Calculations on P$_{O}$ in ZnO (zinc(II) oxide) (M$_{tot}$ = 1 μ_B at q = +6, M$_{tot}$ = 0 μ_B at q = +5) with DD-r2SCAN (remark: it has rearranged away from the named sites; the same atoms are lower as another defect; an unsure charge correction; such values missed their lab check) yield a full width at half maximum of the emission band at 0 K for electron capture at charge +6 of 0.33 eV.

Calculations on the reaction NH2* → NH* + H* on Al-terminated D023-ZrAl3(110) with optB88-vdW//rev-vdW-DF2 (remark: the same calculation in rev-vdW-DF2 missed its lab check) yield a transition-state energy relative to the adsorbed reactant of 1.36 eV.

With ωB97M-V/SMD//B3LYP-D4, we obtain for the aqueous cleavage of the Ga-N bond of Ga(OH)F(H2O)-NHGa(OH)2(H2O) (a cluster model of GaN) by HF2⁻ (3 further explicit waters, etchant at 1 mol/L, a path on which the metal first binds the new group) (remark: this method missed its lab check; includes the metal's uptake of water; the metal may hold too few waters; forms with a further bridge, which can be much lower, were left out) an electronic energy of the reactant complex relative to the isolated reactants of -74.9 kJ/mol, a relative electronic energy of TS1 (Ga–F bond forming, separated reactants = 0) of -68.5 kJ/mol, an electronic energy change from the separated reactants to the first intermediate (metal bearing a new group other than water, bond still intact) of -125.1 kJ/mol, an electronic energy change from the separated reactants to the second transition state, in which a new Ga–F bond is formed of -99.4 kJ/mol, a second-intermediate electronic energy (bond not yet cleaved, incoming non-water group coordinated to the metal, zero at infinitely separated reactants) of -135.8 kJ/mol and an electronic energy of the third transition state (Ga–N bond breaking with hydrogen transfer) with respect to the isolated reactants of -59.9 kJ/mol.

With TASK on r2SCAN geometries, we obtain for bulk GaSb (F-43m) in which Te substitutes for 6.25% of the Sb (N_Te = 1.1×10²¹ cm⁻³) (periodic dopant array, charge state q = 0, cell fixed to the undoped r2SCAN+rVV10 lattice, no SOC) (remark: not checked against measurements) an energy separation of the L valley from the lowest conduction band minimum in the undoped crystal of 0.225 eV, a change with doping in the height of the L valley above the conduction band edge of 0.039 eV, an undoped-host conduction valley offset from the CBM at 0.81 along Γ→X of 0.683 eV and a doping-induced change in the Δ-valley energy (k = 0.81 ΓX) relative to the conduction band edge of 0.038 eV.

Calculations on Fe$_{C}$ in diamond (carbon) (charge +1, spin 1/2, about D2d symmetry, nucleus: C with 3 C at 1.51 Å and 1 Fe at 1.75 Å, 1.75 Å from the atom with the most spin, mean of 4 alike) with PBEsol on HSE06 geometries (remark: not a gapped ground state in this method) yield a carbon-13 contact hyperfine coupling of -10.0 MHz, a ¹³C anisotropic hyperfine parameter b (A∥ = a + 2b) of -0.49 MHz and a Voronoi spin population of the atom of -0.012 electrons.

With PBEsol ΔSCF on r2SCAN+rVV10 geometries, we obtain for an N atom (in NH; bonded to H, and to 3 Rh of the surface) of the adsorbed product of the step NH2* → NH* + H* (earlier: NH2 is adsorbed alone) on clean Rh(111) (at a coverage of 1.01/nm²) (remark: the product may have lower forms) a N 1s core-level binding energy relative to E$_F$ (calibrated against one experimental peak) of 397.86 eV.

Calculations on perovskite BaTiO$_3$:Sr,Hf (1 Sr_Ba + 1 Hf_Ti per 8 f.u.) (one special quasirandom structure, stress-free) with HSE06 on r2SCAN+rVV10 geometries (remark: not checked against measurements) yield an energy with respect to 0.875 BaTiO$_3$ + 0.125 SrHfO$_3$ in their perovskite phases of -9.9 meV per formula unit.

With r2SCAN molecular dynamics, we obtain for the recoil ejection of In from the surface of rearranged form of amorphous InGaZnO4 with OH (kick along the outward normal to the In atom, which has 6 In-O bonds to the surface and lies 2.19 Å below the highest atom, 1.16 nm² cell at 0 K, one trajectory after a recoil of 10.3 eV, the departing fragment being the kicked atoms with any ligands that hung on them, less any that have broken away) (remark: may be off, as the trajectory didn't conserve energy well; a learned potential made the glass) a rise of the departing fragment at 181.18 fs of 3.50 angstrom, a rise of the departing fragment at 238.18 fs of 4.00 angstrom and a rise of the departing fragment at 289.18 fs of 4.51 angstrom.

Calculations on the reaction (CH3)3CNH2* → CH3C(CH2)(CH3)NH2* + H* on Mo(110) precovered with 1.1 PhMe per nm² (1.75 nm² cell) with RPBE//rev-vdW-DF2 (remark: any barrier to entering the layer is left out) yield a transition-state energy referenced to the vapour-phase reactant of 0.79 eV.

With transition-state theory on r2SCAN+rVV10, we obtain for the reaction O-Sn(tBu)(NMe2)2* + H2O → O-Sn(tBu)(NMe2)(OH)* + HNMe2 (co-reactant's ligand exchange; following O-H* + Sn(tBu)(NMe2)3 → O-Sn(tBu)(NMe2)2* + HNMe2; the grafted Sn is bonded to one O of the surface) on hydroxylated bixbyite In$_2$O$_3$(111) with 3.4 bridging OH/nm² (slab model with a 1.78 nm² lateral cell) (remark: this method missed its lab check on barriers; a higher saddle may lie on the way) a log rate (base 10, s⁻¹ per free site) with the gas at 1 Torr as the initial state, at 100 °C of -1.6, a log rate (base 10, s⁻¹ per free site) with the gas at 1 Torr as the initial state, at 200 °C of -0.9, a log rate (base 10, s⁻¹ per free site) with the gas at 1 Torr as the initial state, at 300 °C of -0.3, a log rate (base 10, s⁻¹ per free site) with the gas at 1 Torr as the initial state, at 400 °C of 0.1, a log10 k$_{ads}$→TS (k in s⁻¹) at 100 °C of -1.6 and a log10 k$_{ads}$→TS (k in s⁻¹) at 200 °C of 1.4.

With RPBE//r2SCAN+rVV10, we obtain for the etch step (*CH2)2(*O)SiF + HF(g) + NH3(g) → (*CH2)(*O)SiF2 + *CH3 + NH3(g) (HF breaking the Si-C back bond, with NH3 as the proton's relay; CH2 in place of two of the site's O neighbours) on SiO$_2$(101) (α-cristobalite) with a surface hydroxyl density of 4.9 nm⁻² in the form of single silanols (periodic surface cell, 1.63 nm² in area) (remark: not checked against measurements) a reaction energy ΔE = E(separated products) − E(separated reactants) of -0.28 eV, a final-state energy before desorption, relative to the separated reactants of -0.21 eV and a reaction energy of the product desorption step of -0.07 eV.

With binary-encounter-Bethe (BEB) theory on G0W0 levels//ωB97X-D3(BJ), we obtain for gaseous SnH3(OiPr) (name: trihydrido(isopropoxo)tin) (remark: not checked against measurements) an ionization rate constant K$_{iz}$ for Maxwellian electrons at T$_e$ = 2 eV of 3.1e-16 m³/s, an ionization rate constant K$_{iz}$ for Maxwellian electrons at T$_e$ = 3 eV of 2.8e-15 m³/s, an ionization rate constant K$_{iz}$ for Maxwellian electrons at T$_e$ = 5 eV of 2e-14 m³/s and an ionization rate constant K$_{iz}$ for Maxwellian electrons at T$_e$ = 10 eV of 1.1e-13 m³/s.

Calculations on an O atom (neighbours Ga at 1.94 Å (which has 4 O), Zn at 2.00 Å (4 O), Zn at 2.05 Å (3 O), Zn at 2.10 Å (3 O); 2.64 Å from the defect) at interstitial H (charge -1; as H on metal; nearest metals Zn at 1.6 Å, Zn at 1.7 Å, Zn at 2.9 Å, Zn at 3.1 Å and Zn at 3.2 Å) in amorphous InGaZnO_x (In/Ga/Zn molar ratio 1/3/6) with r2SCAN ΔSCF (remark: not checked against measurements; a learned potential made the glass; usually not the lowest form at this charge; includes a lasting rearrangement of the glass; without the cell's charged background, about 0.2 eV higher per unit of positive charge) yield a XPS chemical shift ΔE$_b$ of the O 1s level relative to its mean in the defect-free film of 0.10 eV.

With PBEsol, we obtain for the Au impurity on the (100) surface of cubic Cu (copper) [Fm$\bar{3}$m, #225] (surface: vicinal (9 $\bar{1}$ 1) (no reconstruction), step-edge direction: [011], terrace width: 11.4 Å, coverage: 1 Au per 7.6 Å of step, Au site: terrace adatom) a height h above the ideal (unrelaxed) terrace of 1.76 angstrom and a shortest gold-copper distance of 2.53 angstrom.

Calculations on orthorhombic Ni$_2$Si (dinickel silicide) [Pnma, #62] (structure type Co$_2$Si, b < a < c, shear plane (010), shear direction [100], all other σ$_{ij}$ = 0) with r2SCAN yield an initial shear modulus of 84 GPa.

Calculations on Si(100)-(2×1), with one H on each dimer atom, after adsorbing 5.1 HF per nm² (1.18 nm² cell) with rev-vdW-DF2//r2SCAN+rVV10 (remark: a rebuilt layer, which a real surface needn't reach; r2SCAN+rVV10 missed its lab check on level shifts) yield a shift of the vacuum level from the unmodified surface, relative to the potential deep in the slab of 0.73 eV.

Calculations on nonpolar orthorhombic Pbcn Hf$_{0.5}$Zr$_{0.5}$O$_2$ co-doped with 3.12% Y on the cation sublattice and 1.56% H on the anion sublattice (stress-free, Zr$_{16}$Hf$_{15}$YO$_{63}$H SQS supercell, one configuration) with r2SCAN+rVV10 yield a cell volume per cation of 36.61 Å³.

Calculations on Cu in solid solution in orthorhombic TiSi (titanium monosilicide) [Pnma, #62] (chemical-potential range limited by precipitation of the pure elements or by vacancies forming spontaneously, without other compounds as competing phases) with r2SCAN (remark: not checked against measurements) yield an equilibrium activation energy for diffusion by the interstitial mechanism, relative to its most stable site (Ti-rich limit) of 5.10 eV and an equilibrium activation energy for diffusion by the interstitial mechanism, relative to its most stable site (Si-rich limit) of 3.49 eV.

Calculations on a trivalent silicon defect bonded to three oxygen atoms near the SiO$_2$/Si(001) interface in model 2 (2.6 Å into the amorphous SiO2 from interface 1, total charge 0, reaction: Si• + H2S → Si-SH + H) with LC-ωPBE (remark: one path at one site in one model; the bonds that change differ from those named; the released atom ends up bonded, not free; an end point may not be fully relaxed; not checked against measurements) yield an energy change from the isolated neutral dangling bond and gaseous H$_2$S to the final state of -0.17 eV.

Calculations on a Zn atom (bonded to 4 O at 1.89 to 2.03 Å) in amorphous Ga-Zn oxide (Ga:Zn = 1:5) (defect-free, quenched sample 3) with r2SCAN with semicore states (remark: such values missed their lab check; a learned potential made the glass; the sign means little, as η is near 1) yield a ⁶⁷Zn C_Q of 15.2 MHz.

With transition-state theory on r2SCAN+rVV10, we obtain for the reaction Si-O + CH3OH → Si-OCH3 + H-O of one molecule with one Si-O bond in non-crystalline Zn$_2$SiO$_4$ (at a 1.66 Å scissile bond chosen as representative, where the attacked silicon has 4 O ligands and the leaving oxygen binds 2 Si and 1 Zn at 120° and 121° to the bond) (remark: not checked against measurements; a learned potential made the glass; other bonds change too; the search is unsure in glasses with a metal; includes a lasting rearrangement of the glass; a higher saddle may lie on the way; no tunnelling or back reaction) a log₁₀ of the pseudo-first-order rate constant per bond in s⁻¹, in equilibrium with gas at 1 bar and 400 °C of -21.4 and a log₁₀ of the pseudo-first-order rate constant per bond in s⁻¹, in equilibrium with gas at 1 bar and 900 °C of -11.0.

Calculations on an In atom (bonded to 5 O; 3.50 Å from the defect) at an O vacancy (charge +2; the missing O was bonded to 1 In and 2 Ga; nearest metals Ga at 1.7 Å, In at 2.3 Å, Ga at 2.9 Å, Ga at 3.0 Å and In at 3.5 Å) in amorphous InGaZnO_x (In/Ga/Zn molar ratio 3/2/1) with r2SCAN (remark: not checked against measurements; a learned potential made the glass; without the cell's charged background, about 0.2 eV higher per unit of positive charge; with the core hole its sign may differ) yield an initial-state In 1s core-level binding energy shift relative to the In average in the defect-free film of 0.04 eV and an In 1s binding energy shift in the initial-state approximation, relative to the same atom without the defect of 0.07 eV.

Calculations on the N$_{O}$-Ti$_{Hf}$ complex in hafnon (hafnium orthosilicate) (charge -1, atom: N with 1 Si at 1.68 Å, 1 Ti at 1.83 Å and 1 Hf at 2.25 Å, part of the defect) with PBEsol ΔSCF on r2SCAN geometries (remark: such values missed their lab check) yield a N 1s core-level binding energy shift relative to substitutional N on the O site in charge state -1 of 0.69 eV.

With r2SCAN, we obtain for Na in solid solution in cubic RuSi (ruthenium monosilicide) [Pm$\bar{3}$m, #221] (chemical-potential range limited by precipitation of the pure elements or by vacancies forming spontaneously, without other compounds as competing phases) (remark: this method missed its lab check; this route is in doubt) an equilibrium E$_a$ for Ru-vacancy-assisted diffusion from the ground-state site, Ru-rich of 6.85 eV and an activation energy for Ru-vacancy-mediated diffusion at equilibrium under Si-rich conditions, referenced to the most stable site of 6.04 eV.